| compound | space group | case | method | remark | WF [eV] |
|---|---|---|---|---|---|
| neodymium rhodium silicide NdRhSi3 | I4mm | (100) facet, 4.2 Å thin film | PBEsol+SOC | - | 4.27 |
| Sr-Cu-Sn compound Sr3Cu2Sn4 | C2/m | (001) facet, 9.1 Å thin film | BEEF-vdW | - | 3.06 |
| RhIn2 | P-62m | (10-10) surface, 6.4 Å film | N12 | - | 4.01 |
| Fe5As | Cmmm | (010) surface, 5.9 Å film | HSE12s | doubtful | 4.56 |
| Co-Pt compound CoPt | P4/nmm | (101) facet, 10.0 Å thin film | DFT (r2SCAN) | - | 4.89 |
| Ba-Ga-Al compound BaGa2Al4 | - | (110) thin film, roughly 9 angstroms thick, using the ordered phase's crystallographic axes, outermost gallium atoms replaced by germanium | DFT (r2SCAN) | - | 3.87 |
| TaIrGe | F-43m | (110) surface, 6.3 Å film | hybrid DFT (HSE06) | - | 4.48 |
| Ca-Tl compound CaTl3 | Pm-3m | (111) facet, 22.0 Å thin film | HISS | - | 3.64 |